Calculated properties

GGA-PBEsol predicts that orthorhombic TiNbO4 (Cmmm, no. 65) ((100) in-plane biaxial strain of -1%) has a cell volume per atom of 11 Å3/atom.
r²SCAN gives orthorhombic MnVC2 (Amm2, no. 38) (remark: doubtful) a magnetic moment of 0.4 μB/atom.